DFT results

1. YScAl2N4 in Pmm2: PBE electron band mass 0.37 mₑ
2. Mg$_{4}$Zn$_{3}$CdTe$_{8}$ in R3m, no. 160: PBE+D4 electron band mass 0.10 mₑ
3. Si3Ge3N8 in C2: PBE+D3(BJ) electron band mass 0.38 mₑ
4. Cs3SbAsI9 in P3m1: r²SCAN electron band mass 0.29 mₑ
5. Sb$_{2}$SeSI$_{2}$ in Pmc2$_{1}$, no. 26: r2SCAN+rVV10 electron band mass 0.33 mₑ
6. W$_{2}$MoS$_{3}$Se$_{3}$ in Cm, no. 8, two-dimensional crystal, 1 layer: rev-vdW-DF2 (remark: doubtful) electron band mass 0.53 mₑ
7. 3R-molybdenum diselenide in R3m, no. 160, two-dimensional crystal, 4 layers: rVV10 electron band mass 0.73 mₑ
8. NaLiZn$_{3}$Te$_{4}$ in P-43m, no. 215: PW91 electron band mass 0.12 mₑ
9. CaPb3I8 in P-3m1: PBEsol+D3(BJ) electron band mass 0.34 mₑ
10. In$_{3}$Ga$_{2}$P$_{3}$As$_{2}$ in R3m, no. 160: r2SCAN+D3(BJ) electron band mass 0.07 mₑ
11. ZnSnAsP in Cc, no. 9: r2SCAN+D3(BJ) electron band mass 0.06 mₑ
12. Cs$_{2}$SiCl$_{6}$ in Fm-3m, no. 225: r2SCAN+rVV10 electron band mass 0.65 mₑ
13. Zr3GeO8 in P2/m: WC electron band mass 0.57 mₑ
14. GeBiInTe$_{4}$ in R3m, no. 160: r²SCAN (remark: doubtful: the gap is so narrow that the bands may be inverted) electron band mass 0.16 mₑ
15. MoSeTe in P6$_{3}$mc, no. 186, two-dimensional crystal, 1 layer: PBE+D3(BJ) (remark: doubtful) electron band mass 0.61 mₑ
16. CsRbLi$_{4}$I$_{6}$ in C2/m, no. 12: r²SCAN electron band mass 0.33 mₑ
17. alpha-germanium monosulfide, two-dimensional crystal, 2 layers: LDA (remark: doubtful) electron band mass 1.40 mₑ
18. BaPbSr$_{2}$Sn$_{4}$O$_{12}$ in P4/mmm, no. 123: PBEsol electron band mass 0.20 mₑ
19. PbSn$_{3}$O$_{4}$ in Amm2, no. 38, two-dimensional crystal, 2 layers: optB86b-vdW electron band mass 0.42 mₑ
20. BiTeCl (bismuth tellurochloride) in P6$_{3}$mc, no. 186, two-dimensional crystal, 3 layers: r2SCAN+D3(BJ) electron band mass 0.19 mₑ
21. In$_{2}$TeSe in R3m, no. 160: r2SCAN+D4 electron band mass 0.11 mₑ
22. CdCl$_{2}$ (cadmium chloride) in R-3m, no. 166, two-dimensional crystal, 2 layers: PBE+D3(BJ) electron band mass 0.42 mₑ
23. β-lead(II) oxide: PBE+D3(BJ) electron band mass 0.32 mₑ
24. Na$_{2}$Li$_{2}$AgCl$_{3}$Br$_{2}$ in Imm2, no. 44: PBEsol electron band mass 0.41 mₑ
25. Mg4SSe2Te in I-42m: PBE electron band mass 0.18 mₑ
26. Cr$_{3}$AlO$_{4}$Cl$_{4}$ in Amm2, no. 38: rev-vdW-DF2 electron band mass 1.58 mₑ
27. GaAlSbAs in Cm: LDA electron band mass 0.03 mₑ
28. Y$_{4}$Hf$_{3}$ZrO$_{14}$ in R-3m, no. 166: PW91 electron band mass 0.68 mₑ
29. Al$_{2}$PAs in R3m, no. 160: r²SCAN electron band mass 0.32 mₑ
30. Sn2S3Se in Cm, sheet, 2 layers: LDA (remark: doubtful) electron band mass 0.36 mₑ
31. WSSe in R3m, sheet, 2 layers: RPBE (remark: doubtful) electron band mass 0.66 mₑ
32. InSc3O6 in R3: PBE electron band mass 0.62 mₑ